First-principles data

With LDA+SOC, we obtain for SrPd2Sb (strontium palladium antimonide) [R-3m] a DOS within ~0.2 eV of EF of 0.468 states/eV per atom and a mean carrier speed at the Fermi energy of 5.793 10⁵ m/s.